1. rhombohedral YOF (R$\bar{3}$m), carbon substitutional on fluorine (C$_{\mathrm{F}}$): DD-RSH-CAM shortest C–Y bond length, q = -1 2.40 Å, off-centre displacement of the C atom at charge -1 0.01 Å, shortest C–Y bond length, q = -2 2.27 Å, off-centre displacement of the C atom at charge -2 0.02 Å, shortest C–Y bond length, q = -3 2.21 Å, off-centre displacement of the C atom at charge -3 0.03 Å